Q: What does HSE06 on r2SCAN geometries give for an O atom (bonded to 1 In, 1 Ga and 2 Zn; 2.48 Å from the defect) at interstitial H (charge -1; as H on metal; nearest metals Zn at 1.7 Å, In at 1.8 Å, Zn at 2.8 Å, In at 2.8 Å and Ga at 2.9 Å) in amorphous-phase InGaZnO<sub>4</sub> (remark: such values missed their lab check; a learned potential made the glass; usually not the lowest form at this charge; the sign means little, as η is near 1)?
A: The ¹⁷O QCC (C_Q) is -3.23 MHz.